First-principles data

Crystal	Case	Theory	Remark	Permeation energy barrier ΔE_perm (top of the easiest pathway through the glass, with the free gas as zero) [eV]	Migration energy E_m (deepest site to the peak of the lowest-barrier path across the glass) [eV]
compacted amorphous SiO2	one HCl molecule, diffusion bottleneck of a single cell, in an Si9O9 ring, centered 1.99 Å from the closest atom of the guest-free glass, closest contact d(H–O) = 1.51 Å	r²SCAN on r²SCAN+rVV10 geometries	not checked against measurements; the glass is a bond-switching model; for the intact gas, which may also react with the glass; the top is approximate, as no saddle converged	2.56	2.25